crystal  case  theory  remark  shortest bond from adsorbate Si to surface Re [Å]
SiH4 adsorbed on the clean Re(0001) surface  intact molecule, surface coverage 0.95 nm^-2  RPBE  partly dissociated, with a bond stretched by over 18%  2.48